Simulation summary

Within HSE, samarium orthoferrite (SmFeO3) (R3c) is found to have a density of 7.21 g/cm³. When SmFeO3 (Pnma) is measured, the density is 7.239 g/cm³ (single crystal, X-ray density, X-ray diffraction). EuGaAl (P63/mmc) was studied in r²SCAN, where its density equals 5.70 g/cm³, its energy relative to competing phases equals 32 meV per atom, its atomization energy per atom equals 3.38 eV per atom and its density of states at the Fermi level equals 0.85 per eV per atom.